crystal  symmetry  system  functional  remark  volume [Å³ per atom]
ordered Sr0.5Ca0.5CuAs  P-3m1  +1.5% uniaxial strain parallel to [0001]  r2SCAN  -  21.3
AlCNb2 MAX phase  P63/mmc  -  SevenNet-l3i5 (machine-learned potential)  -  14.8
HgZn6Se7  R3m  -  Stillinger-Weber (force field)  -  23.5
ZnSnSb2  I-42d  -1% biaxial strain in the (110) plane  HSEsol+SOC  -  30.2
Hf2NbS8Zr  P3m1  under 6 GPa  r2SCAN+D3(BJ)  -  19.3
HgTe3Zn2  P1  -  PET-OMat-S (machine-learned potential)  -  28.6
Hf2N6V3Zr  P-62m  -  TPSS  -  10.3
ScHSSe  Cmc21  +3% biaxial strain in the (010) plane  r2SCAN+rVV10  -  22.5
Sr3MgFe2O9  P-3m1  -4.5% biaxial strain in the (0001) plane  PBEsol  -  10.6
PdTa  P4/nmm  (001) in-plane biaxial strain of -1.5%  OFR2  -  16.0
Al3B5N8  P-6m2  under 6 GPa  rev-vdW-DF2  -  9.8
GaPu  R-3m  -  PBEsol  not the ground state  18.5